| Crystal | Space group | Case | Theory | Remark | Surface energy [J/m²] |
|---|---|---|---|---|---|
| ordered Ga0.5Al0.5P | R3m, No. 160 | (11-20) face, 3.9 Å film | PET-MAD-S 1.6 (machine-learned potential) | - | 0.8 |
| ZrWGe2Si2 | Amm2, No. 38 | (0 1 0) face, 9.5 Å film | PET-OMAD-S (machine-learned potential) | - | 1.5 |
| BaN2 | C2/c, No. 15 | (0 1 0) face, 4.4 Å film | DFT-PBEsol | - | 0.7 |
| PtPdSe4 | P21/c, No. 14 | (0 0 1) face, 11.8 Å film | DFT-PBE | doubtful: it includes the strain energy of another functional's geometry | 0.5 |
| B2 NiAl | Pm-3m | (110) surface, 12.1 Å film | PET-OMat-S (machine-learned potential) | - | 1.6 |
| NiFe | C2, No. 5 | (1 0 0) face, 4.0 Å film | DFT-PBEsol | - | 2.4 |
| AgO4I | I-42m, No. 121 | (1 0 0) face, 5.2 Å film | DFT (r2SCAN) | doubtful: it includes the strain energy of another functional's geometry | 0.2 |
| wurtzite ZnO | P63mc, No. 186 | (11-20) face, 9.9 Å film | Tersoff (force field) | - | 0.6 |
| Zr2N | P42/mnm, No. 136 | (1 0 0) face, 13.4 Å film | DFT-PBEsol | - | 2.6 |
| CsCl-type VMn | - | (1 1 0) face, 11.9 Å film | DFT-PBE | doubtful: it includes the strain energy of another functional's geometry | 3.3 |
| Ag2CuAl | P3m1, No. 156 | (11-20) face, 4.2 Å film | PET-OMat-S (machine-learned potential) | - | 1.1 |
| InBP2 | R3m, No. 160 | (11-20) face, 7.3 Å film | DFT-PBEsol | - | 0.2 |